Simulation summary

Within DFT-r2SCAN, K2AuI [Fm-3m] is found to have a volume of 35.2 Å³ per atom.
Ag2 Li1 Si1 [Fm-3m, no. 225] was studied in DFT-r2SCAN, where its volume equals 15.1 Å³ per atom.